Simulation summary

crystal; method; result
2-fold supercell of the Σ11(113) grain boundary in copper with sulfur replacing the host atom at the most spacious site; LDA (Quantum ESPRESSO, on a learned potential's structure); "per-defect segregation energy -0.141 eV; specific grain-boundary energy 0.264 J/m2"
C-decorated Cu Σ5(310) grain boundary (one C atom in each of interstitial voids 1 and 3); PET-MAD (a learned potential, grain ang: 18, relaxed ang: 13); "per-defect segregation energy -0.283 eV; specific grain-boundary energy 0.498 J/m2; GB excess volume 0.694 Å"
Ru (10-13) grain boundary (structure 2) with substitutional S at the tight site; DFT-r2SCAN; "per-defect segregation energy -1.91 eV; specific grain-boundary energy -0.277 J/m2; GB excess volume 0.601 Å"